| Crystal | Case | Method | Remark | Result |
|---|---|---|---|---|
| TS of the protolysis InCl3(g) + HI(g) → InCl2I(g) + HCl(g) | singlet pathway | ωB97X-D3(BJ) | - | absolute value of the imaginary frequency 540 1/cm; net Hirshfeld charge on the first reactant moiety -0.13 e |
| the transition state of the gas-phase ligand exchange Ir(Me-amd)(CO)2 + BH3 → IrH(CO)2 + BH2N(C(CH3)(NCH3))(CH3) | singlet path, step 1 of 2; Me-amd: N,N'-dimethylacetamidinate | ωB97X-D3(BJ) | - | absolute value of the imaginary frequency 87 1/cm; net Hirshfeld charge on the first reactant moiety 0.34 e |
| the transition state of the gas-phase silylation Ni(CH2CHCH2)Cp + Si2H6 → Ni(SiH3)Cp + SiH3CH2CHCH2 | triplet path | ωB97X-D3(BJ) | - | absolute value of the imaginary frequency 116 1/cm; Ni–Si distance for the extra bond between the two reactants 2.38 angstrom; bond order (Mayer) of the additional Ni···Si bonding interaction between the reactants 0.46; net Hirshfeld charge on the first reactant moiety 0.20 e; integrated spin density on the atoms of reactant 1 1.86 |
| transition state of the gas-phase ligand metathesis of HfCl4 with Si2H6 yielding HfHCl3 and SiH3SiH2Cl | singlet pathway | ωB97X-D3(BJ) | - | absolute value of the imaginary frequency 192 1/cm; Hf–Si distance for the extra bond between the two reactants 3.18 angstrom; bond order (Mayer) of the additional Hf···Si bonding interaction between the reactants 0.18; Hf–H distance for the extra bond between the two reactants 2.33 angstrom; bond order (Mayer) of the additional Hf···H bonding interaction between the reactants 0.15; net Hirshfeld charge on the first reactant moiety -0.06 e |
| the transition state of the gas-phase protolysis Pt(MeCp)(CH3)3 + HCOOH → Pt(HCOO)(MeCp)(CH3)2 + CH4 | singlet path, step 2 of 2 | ωB97X-D3(BJ) | - | absolute value of the imaginary frequency 57 1/cm; Pt–H distance for the extra bond between the two reactants 1.94 angstrom; bond order (Mayer) of the additional Pt···H bonding interaction between the reactants 0.18; net Hirshfeld charge on the first reactant moiety 0.62 e |
| transition state for the gas-phase addition reaction MoO2F2 + CH3OH → MoO(CH3O)(OH)F2 | singlet pathway | ωB97X-D3(BJ) | - | absolute value of the imaginary frequency 1455 1/cm; net Hirshfeld charge on the first reactant moiety -0.03 e |
| transition state of the gas-phase reaction Si(CH3)2(N(CH3)2)2 + Si(NH2)4 → Si(CH3)2(NH2)(N(CH3)2) + Si(NH2)3(N(CH3)2) | singlet path, step 1 of 2; second reactant: a molecular model of an amino group; surface modeled: silicon nitride | ωB97X-D3(BJ) | - | absolute value of the imaginary frequency 145 1/cm; net Hirshfeld charge on the first reactant moiety 0.08 e |
| transition state of the gas-phase ligand exchange ZrCl4 + SiH3N(CH3)2 → Zr(N(CH3)2)Cl3 + SiH3Cl | singlet pathway | ωB97X-D3(BJ) | - | absolute value of the imaginary frequency 113 1/cm; net Hirshfeld charge on the first reactant moiety -0.05 e |
| transition state of the gas-phase silylation Rh(hfac)(CO)2 + SiH4 → Rh(SiH3)(CO)2 + Hhfac | singlet path; Hhfac: hexafluoroacetylacetone (enol), hfac: hexafluoroacetylacetonate | ωB97X-D3(BJ) | - | absolute value of the imaginary frequency 75 1/cm; Rh–H distance for the extra bond between the two reactants 1.51 angstrom; bond order (Mayer) of the additional Rh···H bonding interaction between the reactants 0.79; net Hirshfeld charge on the first reactant moiety 0.04 e |
| transition state of the gas-phase oxidative addition RhCp + H2O → RhHCp(OH) | singlet pathway | ωB97X-D3(BJ) | - | absolute value of the imaginary frequency 1203 1/cm; net Hirshfeld charge on the first reactant moiety 0.17 e |
| the transition state of the gas-phase reaction HfCl4 + SiH3NHSiH3 → Hf(N(SiH3)2)Cl3 + HCl | singlet path; second reactant: a molecular model of an imide bridge; surface modeled: silicon nitride | ωB97X-D3(BJ) | another of the model's groups binds in the highest saddle, which may lie too low | absolute value of the imaginary frequency 187 1/cm; Hf–Si distance for the extra bond between the two reactants 2.93 angstrom; bond order (Mayer) of the additional Hf···Si bonding interaction between the reactants 0.19; Hf–H distance for the extra bond between the two reactants 2.41 angstrom; bond order (Mayer) of the additional Hf···H bonding interaction between the reactants 0.15; net Hirshfeld charge on the first reactant moiety -0.01 e |
| transition state of the gas-phase reaction HfCpCl3 + Si(OCH3)(OSiH3)3 → Hf(OSi(OSiH3)3)CpCl2 + CH3Cl | singlet path; second reactant: a molecular model of a methoxy group; surface modeled: silica | ωB97X-D3(BJ) | - | absolute value of the imaginary frequency 597 1/cm; net Hirshfeld charge on the first reactant moiety -0.05 e |
| the transition state of the gas-phase abstraction Cu(iPr-amd) + H → Cu(CH3CH(CH3)NC(CH3)NC(CH3)CH3) + H2 | doublet path; iPr-amd: N,N'-diisopropylacetamidinate | ωB97X-D3(BJ) | - | absolute value of the imaginary frequency 769 1/cm; Cu–H distance for the extra bond between the two reactants 1.58 angstrom; bond order (Mayer) of the additional Cu···H bonding interaction between the reactants 0.58; net Hirshfeld charge on the first reactant moiety 0.10 e; integrated spin density on the atoms of reactant 1 0.87 |
| the transition state of the gas-phase silylation In(CH3)3 + SiH2Cl2 → In(SiHCl2)(CH3)2 + CH4 | singlet path | ωB97X-D3(BJ) | - | absolute value of the imaginary frequency 1472 1/cm; In–H distance for the extra bond between the two reactants 1.90 angstrom; bond order (Mayer) of the additional In···H bonding interaction between the reactants 0.16; net Hirshfeld charge on the first reactant moiety 0.12 e |
| transition state of the gas-phase oxidative addition MoCp2 + SiH2Cl2 → MoH(SiHCl2)Cp2 | via the spin-triplet route | ωB97X-D3(BJ) | - | absolute value of the imaginary frequency 225 1/cm; C–Si distance for the extra bond between the two reactants 2.80 angstrom; bond order (Mayer) of the additional C···Si bonding interaction between the reactants 0.12; net Hirshfeld charge on the first reactant moiety 0.37 e; integrated spin density on the atoms of reactant 1 1.82 |
| TS of SiCl3(CH2CH2CH3) + Si(NH2)4 → Si(NH2)3(NHSiCl2(CH2CH2CH3)) + HCl (gas phase) | singlet path, step 2 of 2; second reactant: a molecular model of an amino group; surface modeled: silicon nitride | ωB97X-D3(BJ) | - | absolute value of the imaginary frequency 229 1/cm; net Hirshfeld charge on the first reactant moiety -0.23 e |